Calculated properties

Compound, Space group, Theory, VB spin splitting [meV], k-linear spin-splitting coefficient of the valence band [eV Å], Spin splitting of the conduction band [meV], SOC-induced spin-splitting parameter α (conduction band) [eV Å]
Cu3InTiSe4, P21/m, r2SCAN + spin-orbit coupling, 0.00, 0.00, 0.00, 0.00